| crystal | symmetry | case | method | hole effective mass mh* harmonically averaged over directions [m₀] |
|---|---|---|---|---|
| Mo3WSe8 | Pmm2 | -0.75% biaxial strain in the (010) plane | DFT-LDA | 0.955 |